DFT results

With DFT (PBEsol), we obtain for IrCu (P1̄) a density of states within about 0.2 eV of the Fermi level of 1.264 states/eV per atom.
Calculations on TaTi₃Si₂Ge₂ (Pmmm) with WC yield a density of states within about 0.2 eV of the Fermi level of 0.607 states/eV per atom.
Calculations on ordered PtGe₀.₂₅Si₀.₇₅ (Pm) (-1.2% biaxial strain in the (100) plane) with DFT (PBE) yield a density of states within about 0.2 eV of the Fermi level of 0.248 states/eV per atom, an energy relative to the unstrained cell of 3.557 meV/atom and a mean in-plane stress, positive in tension of -2.916 GPa.
Calculations on VCoB2 (I-4m2) with DFT (PBEsol) yield a density of states within about 0.2 eV of the Fermi level of 0.496 states/eV per atom.
With DFT (PBEsol), we obtain for ordered Sn₀.₅Ge₀.₅ (I2₁2₁2₁) (-1.6% biaxial strain in the (001) plane) a density of states within about 0.2 eV of the Fermi level of 0.057 states/eV per atom, an energy relative to the unstrained cell of 4.205 meV/atom and a mean in-plane stress, positive in tension of -1.432 GPa.
With DFT (PBEsol), we obtain for ScHfFe₄ (F4̄3m) a density of states within about 0.2 eV of the Fermi level of 0.798 states/eV per atom, a spin polarisation near the Fermi level of 19.50 % and a largest spin moment on one atom of 1.662 μB.
Calculations on CuGeO₂ (P4/nmm) with rev-vdW-DF2 yield a density of states within about 0.2 eV of the Fermi level of 0.275 states/eV per atom.
With DFT-LDA, we obtain for Si3C2Ge (Imm2) (-3% biaxial strain in the (001) plane) a density of states within about 0.2 eV of the Fermi level of 0.127 states/eV per atom.
With r2SCAN+rVV10, we obtain for HfPtSe4 (C2/m) (+3.6% biaxial strain in the (100) plane) a density of states within about 0.2 eV of the Fermi level of 0.104 states/eV per atom.
With DFT-LDA, we obtain for NbSnS3Se (P3m1) a density of states within about 0.2 eV of the Fermi level of 0.431 states/eV per atom.
Calculations on VW₂CN₂ (P3m1) (on the lattice of NbW2CN2) with DFT (PBE) yield a density of states within about 0.2 eV of the Fermi level of 0.384 states/eV per atom.
Calculations on BiTaTe₄ (P6̄m2) (-2.25% uniaxial strain along [11-20]) with TPSS yield a density of states within about 0.2 eV of the Fermi level of 0.847 states/eV per atom.
Calculations on ordered Sn₀.₇₅Ge₀.₂₅ (C2/m) with DFT-LDA yield a density of states within about 0.2 eV of the Fermi level of 0.426 states/eV per atom.
Calculations on RhCu (Pmma) with r2SCAN meta-GGA yield a density of states within about 0.2 eV of the Fermi level of 0.861 states/eV per atom, a mean Fermi velocity of 3.553 10⁵ m/s, a spin polarisation near the Fermi level of -45.43 % and a largest spin moment on one atom of 0.869 μB.
Calculations on SiSBr₂ (C2/m) with r2SCAN meta-GGA yield a density of states within about 0.2 eV of the Fermi level of 0.290 states/eV per atom.
With revTPSS, we obtain for TiPtNi₂Si₄ (Pm) a density of states within about 0.2 eV of the Fermi level of 0.440 states/eV per atom.
Calculations on FeTaP₂I₂ (P6̄m2) (+1.6% biaxial strain in the (0001) plane, other dimensions held) with PBE+D3(BJ) yield a density of states within about 0.2 eV of the Fermi level of 0.673 states/eV per atom, a spin polarisation near the Fermi level of -39.96 %, a largest spin moment on one atom of 1.497 μB and a mean in-plane stress, positive in tension of 2.037 GPa.
With r2SCAN meta-GGA, we obtain for BaAl₄ (I4/mmm) (at 1 GPa) a density of states within about 0.2 eV of the Fermi level of 0.250 states/eV per atom and a melting point of 1413 K. As measured, BaAl4 (I4/mmm) at ambient pressure has a melting point of 1090 °C.
With r2SCAN meta-GGA, we obtain for TaPtSe₂Te₂ (P3m1) a density of states within about 0.2 eV of the Fermi level of 0.444 states/eV per atom.
With DFT (PBE), we obtain for Fe3Co2Ni (P-3m1) a density of states within about 0.2 eV of the Fermi level of 1.197 states/eV per atom, a spin polarisation near the Fermi level of -75.36 % and a largest spin moment on one atom of 2.719 μB.
Calculations on cubic perovskite SrNbO₃ (Pm3̄m) (-3% uniaxial strain along [001]) with LAK yield a density of states within about 0.2 eV of the Fermi level of 0.234 states/eV per atom.
With DFT (PBEsol), we obtain for Zr4CN3 (Cmmm) (+2% uniaxial strain along [001], other dimensions held) a density of states within about 0.2 eV of the Fermi level of 0.297 states/eV per atom.
Calculations on SnSeTe (P6₃mc) (at 1.5 GPa) with PBE+D3(BJ) yield a density of states within about 0.2 eV of the Fermi level of 0.568 states/eV per atom.
Calculations on CuIn₂GeO₆ (P6̄m2) with DFT-LDA (remark: doubtful) yield a density of states within about 0.2 eV of the Fermi level of 0.140 states/eV per atom and a spin polarisation near the Fermi level of 23.46 %.